Zr₃NiAl₃Si₂ (zirconium nickel aluminum silicide) [P6̄2m] | r²SCAN | modulus of rigidity: 77.9 GPa | E-modulus: 197 GPa | Poisson's ratio: 0.26 | density: 5.28 g/cm3 | bulk modulus (K): 139 GPa | universal anisotropy index (5G_V/G_R + K_V/K_R − 6): 0.59
B1 Na2 Rb1 S3 [Pmmn] | r2SCAN+rVV10 | mean Bader atomic volume of rubidium: 30.8 Å^3 | mean Bader atomic volume of sodium: 9.5 Å^3 | mean Bader atomic volume of boron: 4.7 Å^3 | mean Bader atomic volume of sulfur: 37.9 Å^3
LiCuRu₂O₆ (lithium copper ruthenium oxide) [Cm] | r²SCAN | calculated E_gap: 0.0 eV
intermetallic Fe₅Co₃ [R3̄m] | r²SCAN | spectral width of the hyperbolic regime: 0.00 eV | average imaginary part of the interband relative permittivity (800–2500 nm): 27
YZnInTe₃ (yttrium zinc indium telluride) [Cmcm] | r2SCAN+rVV10 shifted to the HSE06 gap | refractive index along the a axis at 589 nm: 3.96 | refractive index along the b axis at 589 nm: 3.78 | refractive index along the c axis at 589 nm: 3.64
At2 Ca7 H12 [P6̄] | r²SCAN | heat of formation: -0.7 eV atom⁻¹
As3 Cu2 P1 Si2 [C2] | r²SCAN | R(450 nm): 32 % | R(550 nm): 17 % | R(633 nm): 22 % | R(650 nm): 28 %
Mg₂RhIr₅B₂ (magnesium rhodium iridium boride) [P4/mbm] | r²SCAN | volume: 13 Å^3/atom
AgHgSF [Pmma] | r²SCAN | average partial charge on silver by Bader partitioning: 0.56 e | average partial charge on mercury by Bader partitioning: 0.69 e | average partial charge on sulfur by Bader partitioning: -0.47 e | average partial charge on fluorine by Bader partitioning: -0.78 e
Cu1 Fe1 O3 S1 Sr2 [P4/nmm] | r²SCAN | mean Bader atomic volume of strontium: 16.4 Å^3 | mean Bader atomic volume of copper: 12.5 Å^3 | mean Bader atomic volume of iron: 8.3 Å^3 | mean Bader atomic volume of oxygen: 13.8 Å^3 | mean Bader atomic volume of sulfur: 23.2 Å^3
Np2 O2 S1 [P3̄m1] | r2SCAN shifted to the HSE06 gap | static refractive index n(0): 2.66 | optical permittivity ε_opt: 7.10 | n(589 nm): 3.58 | optical birefringence (λ → ∞): 0.078 | birefringence (λ = 589 nm): 0.904 | photon energy at which the direct absorption coefficient reaches 1 μm⁻¹: 2.09 eV
ZnInGa4 [C2/m] | r²SCAN | absorption cross section per unit volume of a small sphere in water from 400 to 700 nm: 4.6 μm²/μm³ | absorption cross section per unit volume of a small sphere in water from 700 to 1350 nm: 1.3 μm²/μm³
C₂₄H₃₀N₄NiO₂ [P1̄] | r2SCAN+rVV10 | mean Bader atomic volume of nitrogen: 9.7 Å^3 | mean Bader atomic volume of hydrogen: 6.8 Å^3 | mean Bader atomic volume of nickel: 13.0 Å^3 | mean Bader atomic volume of carbon: 10.4 Å^3 | mean Bader atomic volume of oxygen: 13.8 Å^3
MnB₂ (manganese boride) [Pmmn] | r²SCAN | Drude plasma frequency: 2.08 eV | square root of the mean-square Fermi velocity: 2.44 ×10⁵ m/s | λ × ρ_0: 31.7 ×10⁻¹⁶ Ω m² | minimum plasma energy ħω_p: 1.96 eV | Drude plasma energy (maximum over directions): 2.26 eV | resistivity scaling figure of merit ρλ for the best axis: 28.3 ×10⁻¹⁶ Ω m²
intermetallic Y₄CuAg₂Al [R3̄m] | r²SCAN | n(Al 3p) per atom summed over filled states: 2.6 | occupied Al 3p band center relative to the Fermi level: -1.84 eV
intermetallic Ta₃NbW₂ [P4/mmm] | r²SCAN | modulus of rigidity: 59.7 GPa | E-modulus: 165 GPa | Poisson's ratio: 0.38 | density: 16.1 g/cm3 | bulk modulus (K): 226 GPa | universal anisotropy index (5G_V/G_R + K_V/K_R − 6): 0.19
MgMnGa₂O₆ (magnesium manganese gallium oxide) [R3] | r2SCAN+U | magnitude of the Mn quadrupole coupling constant: 1.60 MHz | highest Mn NQR frequency: 0.478 MHz
YMnInTe₃ (yttrium manganese indium telluride) [P2₁/m] | r2SCAN+rVV10 | heat of formation: -0.9 eV atom⁻¹
intermetallic La₂MgAg₄Sn₃ [P4̄m2] | r²SCAN | volume: 24 Å^3/atom
VCr₂PtN (vanadium chromium platinum nitride) [P4/mmm] | r²SCAN | Cr–N nearest-neighbor distance: 1.96 Å | V–N nearest-neighbor distance: 1.96 Å | V–Pt nearest-neighbor distance: 2.77 Å
Ag₂CuPuO₆ (silver copper plutonium oxide) [C2/m] | r2SCAN+U | volume: 13 Å^3/atom
intermetallic LaIrSn [P6̄2m] | r²SCAN | DOS(E_F): 0.70 per eV per atom
intermetallic PdAu₄In [C2/m] | r²SCAN | resistivity–mean free path product along the worst axis: 13.6 ×10⁻¹⁶ Ω m²
CeSbO4Cl [C2/m] | r²SCAN | electron effective mass m_n* (density of states): 39 m0 | effective conduction band density of states (300 K): 6.2e+21 cm⁻³ | CB1–CB2 separation: 0.00 eV | hole effective mass m_h*: 7.2 m0 | hole density-of-states effective mass: 14 m0 | N_v at 300 K: 1.3e+21 cm⁻³
C₇H₁₄Cl₂N₄O₂Zn [P1̄] | r2SCAN+rVV10 | electron effective mass m_n* (density of states): 8.9 m0 | effective conduction band density of states (300 K): 6.7e+20 cm⁻³ | CB1–CB2 separation: 0.00 eV | hole effective mass m_h*: 33 m0 | hole density-of-states effective mass: 13 m0 | N_v at 300 K: 1.2e+21 cm⁻³
Fe₄Ir₂AlSi (iron iridium aluminum silicide) [P4̄m2] | r²SCAN | DOS(E_F): 0.52 per eV per atom
intermetallic Ti₃In [Pm3̄m] | r²SCAN | absorption cross section per unit volume of a small sphere in water from 400 to 700 nm: 16 μm²/μm³ | absorption cross section per unit volume of a small sphere in water from 700 to 1350 nm: 3.5 μm²/μm³
intermetallic NbPdZn₂ [P4/mmm] | r²SCAN | CIELAB lightness: 73 | redness (a*): 11 | b*: -2 | CIELAB chroma C*: 12
As4 Ni3 Pd1 Ti2 Zr1 [Pm] | r²SCAN | 44 component of the elastic stiffness tensor in Voigt notation: 66.6 GPa | 55 component of the elastic stiffness tensor in Voigt notation: 53.8 GPa | 66 component of the elastic stiffness tensor in Voigt notation: 77.7 GPa | 15 component of the elastic stiffness tensor in Voigt notation: 4.6 GPa | 25 component of the elastic stiffness tensor in Voigt notation: -1.6 GPa | 35 component of the elastic stiffness tensor in Voigt notation: 5.8 GPa
intermetallic W₅NiIr₆ [Immm] | r²SCAN | absorption cross section per unit volume of a small sphere in water from 400 to 700 nm: 8.7 μm²/μm³ | absorption cross section per unit volume of a small sphere in water from 700 to 1350 nm: 2.9 μm²/μm³
intermetallic Au₃Sn₄ [C2/m] | r²SCAN | R(450 nm): 73 % | R(550 nm): 73 % | R(633 nm): 76 % | R(650 nm): 76 %
Al2 Eu1 O8 Si2 [P3̄c1] | r²SCAN | volume: 14 Å^3/atom